DFT results

HF adsorbed on α-cristobalite SiO2(101) with 4.9 F per nm², coverage 0.61 per nm², intact | RPBE-D3//r²SCAN+rVV10 (remark: not checked against measurements) | adsorption energy (negative if bound) -0.16 eV